DFT results

When Cu8Ag3 (C2/m) is calculated with DFT-LDA (remark: doubtful: it includes the strain energy of another functional's geometry), the formation energy is 0.13 eV/atom.
We ran GGA-PBEsol on Fe3Si2 (R-3m) and found that its formation energy is -0.39 eV/atom.
We ran MACE-MPA-0 (machine-learned potential) on CoPtFe6 (P-6m2) (remark: not the ground state) and found that its formation energy is 0.03 eV/atom.
We ran GGA-PBEsol on MoNi4Cu (I422) and found that its formation energy is 0.41 eV/atom.
When AgCu3Sn3 (I4mm) is calculated with HSE, the formation energy is 0.10 eV/atom.
We ran PET-OMAD-S (machine-learned potential) on BeHgZn2S4 (R3m) and found that its formation energy is -0.67 eV/atom.
We ran PET-OMAD-S (machine-learned potential) on Ti2RuRh5 (I4/mmm) and found that its formation energy is -0.57 eV/atom.
We ran GGA-PBEsol on Zn3Hg3S5Se (P1) and found that its formation energy is -0.47 eV/atom.
When Li2CaPbCl6 (R3) is calculated with r2SCAN+D3(BJ) (remark: doubtful: it includes the strain energy of another functional's geometry), the formation energy is -2.09 eV/atom.
We ran SevenNet-0+D3(BJ) (machine-learned potential) on In5AsSb4 (I-4) and found that its formation energy is -0.06 eV/atom.
When YNi2Zn (Pmma) is calculated with LAK (remark: doubtful: it includes the strain energy of another functional's geometry), the formation energy is -0.31 eV/atom.
When PbCdSTe (R3m) is calculated with AM05 (remark: doubtful: it includes the strain energy of another functional's geometry), the formation energy is -0.41 eV/atom.
When C8H8O2S2 (P-1) is calculated with r²SCAN (remark: doubtful: it includes the strain energy of another functional's geometry), the formation energy is -0.21 eV/atom.
When TaAg8 (I4/mmm) is calculated with DFT-LDA, the formation energy is 0.22 eV/atom.
When PdPtAuZn (I4/mmm) is calculated with r²SCAN, the formation energy is -0.36 eV/atom.
We ran r2SCAN-L on BaMgAuSi2 (I-4m2) and found that its formation energy is -0.44 eV/atom.
We ran GGA-PBEsol on NbMnAl (P63/mmc) (in the ferromagnetic phase) and found that its formation energy is -0.16 eV/atom.
We ran GGA-PBEsol on Ag2B2SSe3 (P1) (P1-type order, 50% pairs of dissimilar atoms) and found that its formation energy is -0.12 eV/atom.
We ran TPSS on Si2BiO3 (Cmcm) (remark: doubtful: it includes the strain energy of another functional's geometry) and found that its formation energy is -1.01 eV/atom.
When Fe4Si3Ge3 (C222) is calculated with MS1 (remark: doubtful: it includes the strain energy of another functional's geometry), the formation energy is -0.12 eV/atom.
When SbSe2 (C2/m) (started as C2/m) is calculated with rev-vdW-DF2, the formation energy is -0.22 eV/atom.
We ran DFT-LDA on FeNiB2 (Imma) (remark: doubtful: it includes the strain energy of another functional's geometry) and found that its formation energy is -0.40 eV/atom.
We ran r²SCAN on selenospinel CuRh2Se4 and found that its formation energy is -0.48 eV/atom.
We ran WC on Lu3FeO6 (Cmc21) (remark: doubtful: it includes the strain energy of another functional's geometry) and found that its formation energy is -3.00 eV/atom.
When Pd4Cd5 (C2/m) is calculated with GGA-PBEsol, the formation energy is -0.34 eV/atom.
When RuGaC (P21/m) is calculated with GGA-PBEsol, the formation energy is 0.46 eV/atom.
We ran MACE-MPA-0 (machine-learned potential) on IrCoCu2Al6 (P3m1) and found that its formation energy is -0.48 eV/atom.
When MgZn3S3Te (P3m1) is calculated with PET-OMat-S (machine-learned potential), the formation energy is -0.83 eV/atom.
When sodium hexafluorotantalate (NaTaF6) (P42/mcm) is calculated with HSE, the formation energy is -3.34 eV/atom.
When MoPtPdCu (F-43m) is calculated with AM05 (remark: doubtful: it includes the strain energy of another functional's geometry), the formation energy is 0.07 eV/atom.
When Co2Pd8Ga (C2/m) is calculated with PET-OMat-S (machine-learned potential), the formation energy is -0.15 eV/atom.
We ran PET-OMat-S (machine-learned potential) on dinickel nitride (Ni2N) (P42/mnm) and found that its formation energy is 0.19 eV/atom.